First-principles data

At the DFT (r2SCAN) level, LiCdGa in Pnma, No. 62 shows a calculated band gap of 0.0 eV. According to hybrid DFT (HSE06), La4C3 in I-43d, No. 220 has a calculated band gap of 0.7 eV.